First-principles data

At the r2SCAN ΔSCF level, the O atom (of those within 4 Å) whose 1s level changes most at an O vacancy holding one H (charge +1) in a-InZnO (In:Zn = 5:1) (remark: not checked against measurements; a learned potential made the glass; some sites include a lasting rearrangement of the glass) shows a 1-sigma scatter of the oxygen 1s core-electron binding energy shift (ΔCEBE) across 21 sites of 0.30 eV.
According to r2SCAN ΔSCF, the O atom (of those within 4 Å) whose 1s level changes most at an O vacancy holding one H (charge +1) in a-InGaO (In:Ga = 1:1) (remark: not checked against measurements; a learned potential made the glass; some sites aren't minima in HSE06; some sites include a lasting rearrangement of the glass) has a 1-sigma scatter of the oxygen 1s core-electron binding energy shift (ΔCEBE) across 24 sites of 0.45 eV.
According to LAK ΔSCF on r2SCAN geometries, the O atom (of those within 4 Å) whose 1s level changes most at an O vacancy (charge +2) in amorphous InGaZnO4 (cooled at 270 K/ps) (remark: not checked against measurements; a learned potential made the glass; some sites aren't minima in HSE06; some sites include a lasting rearrangement of the glass) has a 1-sigma scatter of the oxygen 1s core-electron binding energy shift (ΔCEBE) across 34 sites of 0.58 eV.
According to HSE06 ΔSCF on r2SCAN geometries, the O atom (of those within 4 Å) whose 1s level changes most at an O vacancy holding one H (charge -1; with two electrons trapped on metals) in amorphous In-Ga-Zn oxide (In:Ga:Zn = 1:3:6) (remark: not checked against measurements; a learned potential made the glass; some sites may ionize in a larger cell; some sites aren't minima in HSE06; some sites include a lasting rearrangement of the glass; most sites are probably less stable than at charge +1) has a 1-sigma scatter of the oxygen 1s core-electron binding energy shift (ΔCEBE) across 31 sites of 0.42 eV.
According to LAK ΔSCF on r2SCAN geometries, a hydroxyl's O at interstitial H (charge -1; with two electrons trapped on metals) in amorphous 2:1:1 indium-gallium-zinc oxide (remark: a learned potential made the glass; most sites may ionize in a larger cell; some sites aren't minima in HSE06; most sites include a lasting rearrangement of the glass; most sites are probably less stable than at charge +1) has a 1-sigma scatter of the oxygen 1s core-electron binding energy shift (ΔCEBE) across 33 sites of 0.58 eV.